Calculated properties

## bare Mo(110) versus bare amorphous Al2O3, initial uptake of MoCl5 after the inhibitor (dimethylamino)trimethylsilane (100 Pa; a full layer wherever it stays), 10 Pa precursor partial pressure
transition-state theory on optB88-vdW//r2SCAN+rVV10 (no better than guessing on published processes) results
remark: r2SCAN+rVV10 missed its lab check on sticking probabilities; first steps on ideal surfaces, not a film's selectivity; one patch of a glass that a learned potential made; the limits are for a further step that takes 1 s or no time; this approach missed its lab check on selectivity; uptake on Mo(110) may be too high
lower limit of log10 of the uptake rate on Mo(110) over that on bare Al2O3 (250 °C): 0.0
lower limit of log10 of the uptake rate on Mo(110) over that on bare Al2O3 (400 °C): 0.0
upper limit of log10 of the uptake rate on Mo(110) over that on bare Al2O3 (250 °C): 4.5
upper limit of log10 of the uptake rate on Mo(110) over that on bare Al2O3 (400 °C): 7.5